Calculated properties

[SOGGA] Ta2Nb4As3Sb3 (space group Cm): density of states within about 0.4 eV of the Fermi energy = 0.337 states/eV per atom
[DFT (LDA)] Sc₅InN₆ (space group P4/mmm, no. 123) (remark: doubtful: the gap is so narrow that the bands may be crossed or inverted): theoretical electronic band gap = 0.05 eV